crystal, space group, system, theory, result
trigonal Al3NPAs, No. 156, -, DFT (PBEsol), volume 17.6 Å³/atom
HfSnS2Se2, P2/m, -0.5% biaxial strain in the (100) plane, PBE+D3(BJ), volume 23.8 Å³/atom
tetragonal ordered Mg0.5Hg0.5Cl2, No. 115, at 2 GPa, PET-OMat-S+D3(BJ) (machine-learned potential), volume 23.2 Å³/atom
orthorhombic Ta3CN2, No. 38, +1.6% uniaxial strain along [100], DFT (PBEsol), longest distance from Ta to its first shell of neighbours 2.186 Å; mean transverse strain -0.319 %